DFT results

monolayer of MoS2, one impact of a neutral 25 eV Ne atom, incident along the normal, on a line that passes 1.44 Å from S at the top and 1.89 Å from S at the top, slab at 0 K, depths below the host's highest atom, negative above it | r2SCAN molecular dynamics (remark: one trajectory, not a mean) | distance from the projectile to the nearest atom at 24.5 fs: 1.89 angstrom | distance from the projectile to the nearest atom at 31.2 fs: 1.92 angstrom | distance from the projectile to the nearest atom at 49.7 fs: 1.97 angstrom | distance from the projectile to the nearest atom at 95 fs: 2.50 angstrom | distance from the projectile to the nearest atom at 144.7 fs: 2.75 angstrom | distance from the projectile to the nearest atom at 169.7 fs: 3.69 angstrom
clean Si(100) surface with the p(2×2) buckled-dimer reconstruction, one impact of a neutral 25 eV F atom, incident along the normal, on a line that passes 1.79 Å from Si at the top and 0.84 Å from Si 1.4 Å below the top, slab at 0 K, depths below the host's highest atom, negative above it | r2SCAN molecular dynamics (remark: one trajectory, not a mean) | distance from the projectile to the nearest atom at 0.6 fs: 3.33 angstrom | distance from the projectile to the nearest atom at 4.4 fs: 2.82 angstrom | distance from the projectile to the nearest atom at 8.2 fs: 2.35 angstrom | distance from the projectile to the nearest atom at 12 fs: 1.96 angstrom | distance from the projectile to the nearest atom at 15.7 fs: 1.70 angstrom | distance from the projectile to the nearest atom at 19.5 fs: 1.40 angstrom
F- and NH-containing amorphous Si<sub>3</sub>N<sub>4</sub> after atomic rearrangement, one impact of a neutral 25 eV He atom, incident along the normal, on a line that passes 1.77 Å from H 0.7 Å above the top and 1.30 Å from N at the top, slab at 0 K, depths below the host's highest atom, negative above it | r2SCAN molecular dynamics (remark: one trajectory, not a mean; a learned potential made the glass) | distance from the projectile to the nearest atom at 0.4 fs: 2.80 angstrom | distance from the projectile to the nearest atom at 2.2 fs: 2.33 angstrom | distance from the projectile to the nearest atom at 4.1 fs: 1.97 angstrom | distance from the projectile to the nearest atom at 6 fs: 1.58 angstrom | distance from the projectile to the nearest atom at 8.1 fs: 1.42 angstrom | distance from the projectile to the nearest atom at 10.3 fs: 1.17 angstrom
fluorinated monoclinic HfO<sub>2</sub>(-111) surface with 18.3 F atoms per nm², one impact of a neutral 25 eV Ne atom, incident along the normal, aimed at a point 0.1 Å from the highest Hf atom, on a line that passes 0.54 Å from F 1.8 Å above the top and 0.10 Å from Hf at the top, slab at 0 K, depths below the host's highest atom, negative above it | r2SCAN molecular dynamics (remark: one trajectory, not a mean) | distance from the projectile to the nearest atom at 33.5 fs: 2.15 angstrom | distance from the projectile to the nearest atom at 43 fs: 1.87 angstrom | distance from the projectile to the nearest atom at 62.9 fs: 2.11 angstrom | distance from the projectile to the nearest atom at 92.2 fs: 2.26 angstrom | distance from the projectile to the nearest atom at 121.9 fs: 2.41 angstrom | distance from the projectile to the nearest atom at 141.5 fs: 3.10 angstrom